formula	space group	functional	calculated band gap E$_g$ [eV]
BaTi$_2$SnO$_6$	P4/mmm, No. 123	HSE06	2.45